Simulation summary

[r2SCAN] Si, defect pair of O in an interstitial position and O in an interstitial position, charge 0, Cs symmetry, local vibrational mode: the 3rd highest of 4: ν_harm = 696 cm^-1, vibrational wavenumber in the harmonic approximation using a cell with 64 sites and a single k point = 711 cm^-1, harmonic frequency with ¹⁸O replacing ¹⁶O at both O sites of the defect = 685 cm^-1
[PBEsol] α-cristobalite SiO2(101) with 4.9 single silanols per nm², band of the bend of OH bonded to Si (mixed with the Si-O stretch of OH bonded to Si; the lower in wavenumber of 2 such; 4 modes per cell) at the reacting site before the step O-H* + SiMe3Cl → O-SiMe2Cl* + CH4, 1.6 nm² cell (remark: such values missed their lab check in r2SCAN+rVV10): harmonic vibrational frequency (intensity-weighted average) = 915 cm^-1